At the BEEF-vdW level, the (100) facet of Ga<sub>2</sub>Sr<sub>5</sub> (C2/c, no. 15) (9.0 Å film) (remark: doubtful: it includes the strain energy of another functional's geometry) shows a surface energy γ of 0.45 J/m^2. According to r²SCAN, the (10-10) surface of Mg3Y3Cu2Ga (P-62m) (6.4 Å film) has a surface energy γ of 1.29 J/m^2. According to r²SCAN, the (001) facet of GeTiZr (I4/mmm, no. 139) (7.4 Å film) has a surface energy γ of 1.72 J/m^2. According to HSE06, LaMgNO (Pmc2<sub>1</sub>, no. 26) has a calculated energy gap of 2.02 eV. At the PBEsol level, the (10-11) surface of Ir2PdSn4 (R-3m) (7.2 Å film) shows a work function Φ of 4.40 eV. According to HSE06, In substituting for Mg in MgHf2Zr (P4mm) (1 in 9) has a DOS within ~0.4 eV of E<sub>F</sub> of 0.746 states/eV per atom. At the PBEsol level, a neutral Y vacancy (6-fold site) in Al<sub>3</sub>Ni<sub>2</sub>Y (P6/mmm, no. 191) (36-atom cell) shows a DOS within ~0.4 eV of E<sub>F</sub> of 0.460 states/eV per atom. At the PBEsol level, In<sub>3</sub>Se<sub>4</sub> (C2/m, no. 12) shows a heat of formation of -0.46 eV/atom.